MgZnSiO₄ in No. 24, In_Zn, 1 out of 4 / PBEsol (remark: doubtful: the k-mesh, or the interpolation on it, may be too coarse) / net spin magnetisation per cell: 0.407 μB / maximum site-projected spin moment: 0.121 μB
Mg4ZnO5 in R-3m, F substituting for O (site 3 of 3), 1 in 20 / PBE+D3 (remark: doubtful) / net spin magnetisation per cell: 0.116 μB / maximum site-projected spin moment: 0.013 μB
calcium fluoride in No. 139, O_F, 25% O-doped, under -2% (001) epitaxial strain / PBEsol+D3(BJ) / net spin magnetisation per cell: 1 μB / maximum site-projected spin moment: 0.487 μB
spinel ZnCo₂S₄, neutral Fᵢ, 28 atoms/cell / HSE06 / net spin magnetisation per cell: 1 μB / maximum site-projected spin moment: 0.917 μB
InGa₃Al₂N₆ in No. 156, C_N (next to 3 Ga and 1 In), 1 out of 18 / PBEsol (remark: doubtful) / net spin magnetisation per cell: 0.280 μB / maximum site-projected spin moment: 0.032 μB
Al₃NP₂ in No. 156, Ge_N, 1 out of 4 / r2SCAN+D3(BJ) / net spin magnetisation per cell: 1 μB / maximum site-projected spin moment: 0.253 μB
TiSnS₂Se₂ in No. 156, As_S (next to 3 Sn), 1 out of 8 / r2SCAN+rVV10 (remark: doubtful: the moment doesn't fit the electron count, so bands are partly filled on this k-mesh) / net spin magnetisation per cell: 0.778 μB / maximum site-projected spin moment: 0.178 μB
YIn2Ga9N12 in P1, neutral Ga vacancy (site 4 of 9), 24-atom cell / r²SCAN / net spin magnetisation per cell: 3 μB / maximum site-projected spin moment: 0.605 μB
CsLiMoO4 in F-43m, Mg substituting for Li, 1 in 4 / HSE06 (remark: doubtful) / net spin magnetisation per cell: 1 μB
Ga₃V₃N₈ in No. 6, neutral v_V (site 1 of 3), 28 atoms/cell / PBEsol / net spin magnetisation per cell: 0.929 μB / maximum site-projected spin moment: 0.231 μB
In₄SiGe₃O₁₄ in No. 166, Al_Ge, 1 out of 6 / PBE / net spin magnetisation per cell: 1 μB / maximum site-projected spin moment: 0.084 μB
Ga3Al3P5As in P3m1, neutral Ga vacancy (site 3 of 3), 36-atom cell / r²SCAN (remark: doubtful: the moment doesn't fit the electron count, so bands are partly filled on this k-mesh) / net spin magnetisation per cell: 0.893 μB / maximum site-projected spin moment: 0.107 μB
PbSi2C3 in P63mc, neutral Pb vacancy, 36-atom cell / AM05 (remark: doubtful: the moment doesn't fit the electron count, so bands are partly filled on this k-mesh) / net spin magnetisation per cell: 0.880 μB / maximum site-projected spin moment: 0.300 μB
CuPt-ordered Ga₀.₅Al₀.₅As, neutral Ga_As (next to 1 Al and 3 Ga), 64 atoms/cell / r²SCAN / net spin magnetisation per cell: 2 μB / maximum site-projected spin moment: 0.186 μB
CaMgFeH₆ in No. 216, In_Fe, 1 out of 4 / PBEsol (remark: doubtful) / net spin magnetisation per cell: 0.407 μB / maximum site-projected spin moment: 0.097 μB
gallium nitride in No. 119, Ge_N, (001)-oriented, in-plane biaxial strain of -2.4%, 1 of 16 sites doped / r²SCAN (remark: doubtful) / net spin magnetisation per cell: 1 μB
ordered MoSe₀.₂₅Te₁.₇₅ in No. 156, neutral Mo_Te (site 5 of 7), 36 atoms/cell / LDA (remark: doubtful) / net spin magnetisation per cell: 0.000 μB / maximum site-projected spin moment: 0.000 μB
ordered CsCl₀.₅Br₀.₅ in No. 123, neutral V_Br, 32 atoms/cell / LDA (remark: doubtful) / net spin magnetisation per cell: 0.000 μB / maximum site-projected spin moment: 0.000 μB
Ba2CoO4 in Pnma, Fe substituting for Co, 1 in 4 / PBEsol (remark: not the ground state; doubtful: the moment doesn't fit the electron count, so bands are partly filled on this k-mesh) / net spin magnetisation per cell: 18.5 μB / maximum site-projected spin moment: 2.719 μB
wurtzite magnesium telluride in No. 186, P_Te, 12.5% P-doped, under -0.75% (0001) epitaxial strain / PBE (remark: doubtful: the moment doesn't fit the electron count, so bands are partly filled on this k-mesh) / net spin magnetisation per cell: 0.567 μB / maximum site-projected spin moment: 0.097 μB
RbAlSiO₄ in No. 173, neutral V_Rb, 42 atoms/cell / PBE / net spin magnetisation per cell: 1 μB / maximum site-projected spin moment: 0.056 μB
Ge₂SiN₄ in No. 6, O_N (site 1 of 8), 1 out of 16 / LDA (remark: doubtful: the moment doesn't fit the electron count, so bands are partly filled on this k-mesh) / net spin magnetisation per cell: 0.544 μB / maximum site-projected spin moment: 0.147 μB
M'-type yttrium tantalate, neutral Y_Ta, 24 atoms/cell / r²SCAN / net spin magnetisation per cell: 2 μB / maximum site-projected spin moment: 0.527 μB
N-phase sodium niobate, N_O, 1 out of 18 / r2SCAN+D3(BJ)-ATM / net spin magnetisation per cell: 1 μB / maximum site-projected spin moment: 0.592 μB